First-principles data

According to HSE06//r²SCAN+rVV10, the removal of one surface atom as H2O(g) on initially bare monoclinic WO3(001), after adsorbing 1.8 HBr per nm² (1.08 nm² cell) (remark: not checked against measurements; an upper bound) has an energy required for removal at the least strongly held site found, any ligands being taken from the surface of 0.99 eV.
At the r²SCAN with half a core hole level, an O atom (neighbours In at 2.09 Å (which has 5 O), Zn at 2.11 Å (5 O), In at 2.12 Å (5 O), In at 2.19 Å (6 O)) in a-In-Zn-O (cation ratio In:Zn = 1:1) (pristine, quenched model 6, 1 eV broadening, energies calibrated against the measured ZnO peak) (remark: such values missed their lab check; a learned potential made the glass) shows an O K-edge XANES onset energy at σ = 0.25 Mb of 531.88 eV, an O K-edge XAS intensity-weighted average energy (IWAE, 528–548 eV) of 538.55 eV, an O K-edge NEXAFS peak position (1st of 3) of 534.6 eV, an O K-edge absorption peak energy (2nd of 3 peaks) of 536.8 eV and a hν at O K-edge XAS peak 3 of 3 of 539.5 eV.
At the r²SCAN level, an O atom (neighbours In at 2.09 Å (which has 4 O), In at 2.15 Å (5 O), In at 2.20 Å (4 O); 2.6 Å from the defect) at an O vacancy with one H 2.6 Å away (charge 0; as H on metal; the missing O was bonded to 3 In and 1 Zn; the metals nearest to the vacant site are In at 1.8 Å, Zn at 1.9 Å, In at 2.2 Å, In at 2.7 Å and In at 3.4 Å) in a-In-Zn-O (cation ratio In:Zn = 2:1) (remark: not checked against measurements; a learned potential made the glass; the structure isn't a minimum in HSE06; it may ionize in a larger cell; this form is never the stable one in HSE06) shows a ¹⁷O isotropic hyperfine coupling constant of -33.2 MHz, a principal value of A(¹⁷O) with the smallest magnitude of -23.4 MHz, a principal value of A(¹⁷O) with the second-largest magnitude of -23.7 MHz and a principal ¹⁷O hyperfine coupling constant of largest magnitude of -52.4 MHz.
At the LC-ωPBE-D3(BJ)/SMD//B3LYP-D4 level, hydrolysis of SiF3–OSi(OSiH3)3 (a cluster mimicking SiO2) at the Si–O bond promoted by H3PO4(aq) (with 3 extra explicit water molecules and 1 M etchant, via an associative route) (remark: this method missed its lab check; in ωB97M-V/SMD it lies below a neighboring minimum, so is no barrier from that side) shows a TS3 Gibbs energy vs. free reactants (2 H transfers, 25 °C) of 17.6 kJ mol⁻¹.
At the TASK level, a Ga vacancy near the interface of pseudomorphic Al0.5Ga0.5N on GaN(0001) (4.1 Å into the Al0.5Ga0.5N from interface 1, the Ga face, (0001), of GaN against Al0.5Ga0.5N, at a site bonded to 4 N) (remark: one site in one model; the same calculation in HSE06 missed its lab check) shows an E(0/-1) − EV, with EV of GaN of 0.83 eV, an E(-1/-2) − EV, with EV of GaN of 1.29 eV and an E(-2/-3) − EV, with EV of GaN of 1.63 eV.
According to r²SCAN with HSE06 band edges, chromium on the yttrium site (Cr_Y) in YAG (yttrium aluminium garnet) (#230) (remark: this method missed its lab check on levels) has a zero-phonon energy for hole capture at a centre of charge -1 of 4.26 eV, a Franck-Condon shift dFC for capture of a hole by a center of charge -1 of 1.46 eV, a ⟨ħω⟩ (h⁺ capture, initial q = -1) of 48 meV, a lower bound on the Huang–Rhys factor S for hole capture in charge state -1 of 30.3, a classical NMP hole-capture barrier (initial charge state -1) of 1.35 eV and an emission linewidth at 300 K for hole capture by the -1 charge state of 0.73 eV.
At the rev-vdW-DF2 level, the reaction Mo(CO)6(g) + 8 SiHCl3(g) → MoSi2(s) + 6 SiCl4(g) + 6 CO(g) + 4 H2(g) (remark: this method missed its lab check, putting depositions too far uphill) shows an electronic reaction energy ΔEr of 3.68 eV, a thermodynamic driving force as ΔG of reaction at 200 °C, each gas at 1 bar of -0.60 eV, a thermodynamic driving force as ΔG of reaction at 300 °C, each gas at 1 bar of -1.39 eV and a thermodynamic driving force as ΔG of reaction at 400 °C, each gas at 1 bar of -2.17 eV.
At the rev-vdW-DF2 on r²SCAN+rVV10 geometries level, the reaction Ga-O + HCl → Ga-Cl + H-O of one molecule with one Ga-O bond in non-crystalline InGaZnO4 (for cleavage of one 1.91 Å bond chosen for its low transition- and final-state energies, with attack on Ga bound to 5 O and the leaving O bridging 3 Ga at 125° and 131° to the cleaved bond) (remark: the same calculation in r2SCAN+rVV10 missed its lab check on reaction energies; a learned potential made the glass; other bonds change too; the search is unsure in glasses with a metal; the molecule falls apart with no barrier; includes a lasting rearrangement of the glass) shows a reaction energy ΔE referenced to the isolated molecule and the bare glass, negative if favorable of -1.19 eV.
According to r²SCAN-D4//ωB97X-D3(BJ), the gas-phase dissociative ionization e⁻ + YCl2(NEt2) → YCl2 + NEt2⁺ (rearranged) + 2 e⁻ (remark: not checked against measurements) has a 0 K thermochemical threshold energy of 8.88 eV.
At the r²SCAN+rVV10 level, the etch step NF3(g) → F (on 1 Si) + NF2 (on 1 Ge) (NF3 breaking its N-F bond) on bare Si0.5Ge0.5(100), with buckled dimers (p(2×2)) (1.22 nm² cell) (remark: not checked against measurements; one random arrangement of the alloy) shows a reaction barrier measured from the adsorbed initial state of 0.16 eV, a relative TS energy (separated reactants = 0) of -0.12 eV, an Ea,rev of 4.00 eV and an overall activation energy (maximum energy increase from any state to any subsequent state) of 0.16 eV.
According to LDA on r²SCAN+rVV10 geometries, a polar Pca2_1 Hf0.5Zr0.5O2(001) slab between the (110) faces of two tungsten electrodes shorted together (8 cation planes thick, ordered alloy, bcc W strained to fit the film, single domain, polarization counted from cubic fluorite, with Ge in place of all the outermost cations at its top interface, polarized away from the top interface) (remark: not checked against measurements; an interface reacted) has a normal component of the electric field within the film (negative if directed against the polarisation) of -3.8 MV/cm.
At the r²SCAN level, cleavage fracture on (0001) planes in tantalum(III) nitride (#189) (ε-phase structure, cut dividing one atomic plane's atoms between the two faces, terminations N versus mixed Ta/N) (remark: r2SCAN probably overstates the clean faces' magnetism; this cut was chosen for its relaxed work, and a flat one may break fewer bonds) shows a traction at a rigid opening displacement of 1.05 Å of 39.9 GPa, a traction at a rigid opening displacement of 1.4 Å of 21.0 GPa, a traction at a rigid opening displacement of 1.9 Å of 12.1 GPa, a traction at a rigid opening displacement of 2.6 Å of 6.27 GPa and a traction at a rigid opening displacement of 3.6 Å of 1.95 GPa.
According to HSE06 (partly with r²SCAN force constants) + T-matrix and Boltzmann transport, Co on Hf's site in monoclinic HfO2 (P21/c) (charge -2, 3 unpaired electrons, no free-carrier scattering, 1e20 defects/cm³) (remark: the same calculation in r2SCAN missed its lab check on dopants that give free carriers; leaves out scattering by the defect's spin or reorientation; the host's anharmonic force constants fit less well than usual) has an average inverse relaxation time for phonon-defect scattering at 1.5 THz (mass term only) of 0.47 ns⁻¹, an average inverse relaxation time for phonon-defect scattering at 2 THz (mass term only) of 1.5 ns⁻¹, an average inverse relaxation time for phonon-defect scattering at 3 THz (mass term only) of 9.5 ns⁻¹, an average inverse relaxation time for phonon-defect scattering at 4 THz (mass term only) of 33 ns⁻¹, an average inverse relaxation time for phonon-defect scattering at 6 THz (mass term only) of 46 ns⁻¹ and an average inverse relaxation time for phonon-defect scattering at 8 THz (mass term only) of 33 ns⁻¹.
At the r²SCAN level, an In atom (bonded to 4 O; to 5 O without the defect; 2.44 Å from the defect) at an O vacancy (charge +2; the missing O was bonded to 1 In and 3 Zn; nearest metals Zn at 2.3 Å, In at 2.4 Å, Zn at 2.8 Å, Zn at 2.9 Å and Zn at 3.0 Å) in a-In-Zn-O (cation ratio In:Zn = 1:2) (remark: not checked against measurements; a learned potential made the glass; without the cell's charged background, about 0.2 eV higher per unit of positive charge; with the core hole its sign may differ) shows an initial-state ΔBE(In 1s) vs. the In mean in the defect-free film of 0.63 eV and a ΔEB(In 1s, initial state) with respect to the same site in the defect-free cell of 0.49 eV.
At the optB88-vdW on rev-vdW-DF2 geometries level, an ordered monolayer of C6H6O (R-OH → RO* + H*, R = phenyl, H* on a surface anion) on bare hexagonal La2O3(0001) (3.74 molecules per nm², 2 per cell) (remark: not checked against measurements; includes a rearrangement of the surface) shows an energy of reaction per attached molecule starting from the unfunctionalised substrate and the gas (negative if downhill) of -1.98 eV.
At the HSE level, Na on Ga's site in zinc-blende GaAs (F-43m) (in its lowest form at each charge) (remark: the spin is unsure) shows a (0/-1) charge transition level above the VBM at -1.5% hydrostatic volume change of 0.200 eV, a (0/-1) charge transition level above the VBM at +1.5% hydrostatic volume change of 0.213 eV, a (0/-1) transition level above the valence band maximum under -2% biaxial (001) in-plane strain, for the lowest-energy orientation of 0.158 eV, a (0/-1) transition level above the valence band maximum under +2% biaxial (001) in-plane strain, for the lowest-energy orientation of 0.125 eV, a defect level E(0/-1) − Ev in the most stable orientation, uniaxially stressed along [110] to -1% strain of 0.145 eV and a defect level E(0/-1) − Ev in the most stable orientation, uniaxially stressed along [110] to +1% strain of 0.188 eV.